Task: estimate the MACE-MPA-0 (machine-learned potential) result for LaZn2GeP (Cmcm) (remark: without LO-TO splitting).
Answer: top zone-centre optical mode 315 cm⁻¹

Q: What does r2SCAN+SOC give for RbBe4As3 (P4/mmm)?
A: The conduction-band effective mass is 0.38 mₑ.